Computed values

Within hybrid DFT (HSE06), C-doped m-ZrO2 (P21/c), 12.5 cat% C (0 GPa, Zr28C4O64 quasirandom supercell, single configuration) is found to have a mean static permittivity (at fixed strain) of 16.7, a lowest principal static permittivity (at fixed strain) of 15.6, a middle principal static permittivity (at fixed strain) of 16.5 and a highest principal static permittivity (at fixed strain) of 18.0.
Within r2SCAN + spin-orbit coupling + Boltzmann transport with a constant relaxation time, tetragonal RbIn4 [#139] (r2SCAN-optimized geometry) (remark: the same calculation in r2SCAN missed its lab check on Hall coefficients for a constant mean free path; a component's sign depends on the scattering that is assumed; so anisotropic that a polycrystal's value can lie far from the mean) is found to have an ordinary weak-field Hall coefficient at 295 K (negative if electron-like) (field along a) of 1.62 ×10⁻¹⁰ m³/C, an ordinary weak-field Hall coefficient at 295 K (negative if electron-like) (field along c) of 1.69 ×10⁻¹⁰ m³/C and an ordinary weak-field Hall coefficient at 295 K (negative if electron-like) (averaged over directions) of 1.65 ×10⁻¹⁰ m³/C.
The reaction [C6H4N3]* + HfCp(NMe2)3 → NMe2* + [C6H4N3]Hf(C5H5)(NMe2)2* (HfCp(NMe2)3 = (cyclopentadienyl)tris(dimethylamido)hafnium) at a full inhibitor layer of benzotriazole (bound by benzotriazole → C6H4N3* + ½ H2; 4.7 per nm²) on pristine Cu(111) (A = 1.48 nm², P = 10 Pa) was studied in transition-state theory on optB88-vdW//r2SCAN+rVV10 (remark: not checked against measurements; a structure isn't fully relaxed; a surface atom is drawn up, over an unknown barrier; from a constrained structure, not a true saddle; with estimated vibrations), where its log10 of the rate constant of the reaction from the adsorbed state in s⁻¹ (250 °C) equals -54.2.
Within DFT-PBEsol, wurtzite AlN with In on 12.5% of the cation sites and Gd on 12.5% of the cation sites (stress-free, one quasi-random Al36In6Gd6N48 cell) (remark: the same calculation in r2SCAN+rVV10 missed its lab check) is found to have an optical permittivity perpendicular to c of 5.44 and an optical permittivity along c of 5.65.
Within harmonic transition-state theory on RPBE//rev-vdW-DF2, bond cleavage in (CH3)3CN* yielding CH3C(CH2)(CH3)N* + H* on ε-TaN(10-11) terminated by N atoms is found to have a log10 of the forward rate constant in s⁻¹ (200 °C) of 0.3, a log10 of the forward rate constant in s⁻¹ (300 °C) of 2.4, a log10 of the forward rate constant in s⁻¹ (400 °C) of 3.8 and a log10 of the backward rate constant in s⁻¹ (300 °C, per site at unit coverages) of -0.5.
Within CCSD(T)//ωB97X-D3(BJ), the gas-phase dissociation SiBr(OMe)2 → Si(OMe)2 + Br (remark: not checked against measurements) is found to have a bond dissociation energy at 0 K of 1.97 eV.
Within r2SCAN-D4//ωB97X-D3(BJ), the electron-induced loss of a singly charged iodine cation from gas-phase SiHClBrI leaving neutral SiHClBr and 2 free electrons (remark: not checked against measurements) is found to have a thermochemical threshold energy at 0 K of 13.37 eV.
An interstitial arsenic atom (As_{i}) in rhombohedral Pb2ZrTiO6 [#160] (atoms exchanged with reservoirs of the pure elements) was studied in hybrid DFT (HSE06) (remark: a lower state may be missing; the guest may have taken a host atom's site; not checked against measurements), where its formation energy with Fermi level at valence band top (charge -3) equals 12.93 eV.